| crystal | space group | functional | enthalpy of formation [eV/atom] |
|---|---|---|---|
| NbCuZn2 | P4/mmm | hybrid DFT (HSE06) | -0.12 |